Calculated properties

| compound | case | method | remark | charge transition level above the a-InGaZnO₄ VBM for +1 → +2, at the fixed geometry of the initial charge state [eV] | reorganization energy in the final charge state, q = +1 → +2 [eV] | ΔQ = (Σ m_i ΔR_i²)^½ between charge states +2 and +1 [amu^½ Å] |
|---|---|---|---|---|---|---|
| V_O near the a-SiO₂/a-InGaZnO₄ interface | d = 4.3 Å from interface 2 into a-InGaZnO₄, local coordination 4 × Zn | HSE06 hybrid DFT | one site in one model; one charge is only metastable; the glass itself may hold the carrier; a nearby site is lower; a lower state of another sort isn't counted; not converged with the cell's size; a lower structure may be missing; this method missed its lab check | 1.79 | 1.22 | 5.8 |